Calculated properties

At the PBEsol+D3(BJ) level, Au3CuSn4 [P2/m] (+1.5% axial strain in the [001] direction) shows a density of states within about 0.2 eV of the Fermi level of 0.343 states/eV per atom. According to DFT-PBE, Hf2NiZn3 [P6_3/mmc] has a lattice constant a of 8.445 Å and a lattice constant c of 6.304 Å. At the DFT-PBEsol level, CuAlTe2 [P3m1] (under biaxial strain of +0.5% in the (0001) plane) shows a volume of 27.2 Å³/atom. At the PBE0 level, Cs2TiF6 [P-3m1] (under biaxial strain of -1.5% in the (0001) plane) shows a calculated smallest direct gap of 7.951 eV.